Computed values

Compound  Space group  Functional  Result
Mg4TeSeS10  P-1  r²SCAN  mean distance from Se to its 6 nearest neighbours 2.645 Å
Ge8SSeSn4Te10  Cm  GGA-PBEsol  mean distance from Se to its 6 nearest neighbours 2.914 Å; mean distance from S to its 6 nearest neighbours 2.867 Å
Ge6S3SeSn2Te4  Pm  GGA-PBEsol  mean distance from Se to its 6 nearest neighbours 2.881 Å; mean distance from S to its 6 nearest neighbours 2.781 Å
Ag2HfS2Se  C2/m  HSE  mean distance from Se to its 6 nearest neighbours 2.876 Å